r2SCAN+rVV10 run on m-ZrO2 (110) slab in vacuum (P21/c, 16 cation layers), pristine surface (remark: this method missed its lab check) finished: bulk-referenced out-of-plane strain between cation planes 7 and 8 (labeled from the surface, two-face average) = -0.3 %, bulk-referenced out-of-plane strain between cation planes 8 and 9 (labeled from the surface, two-face average) = 0.2 %